DFT results

[HSE06 on r2SCAN geometries] glassy InGaZnO4, Zn atom (bonded to 5 O at 1.93 to 2.22 Å), no defects, quench #8 (remark: such values missed their lab check; a learned potential made the glass): quadrupole coupling C_Q of ⁶⁷Zn = -25.6 MHz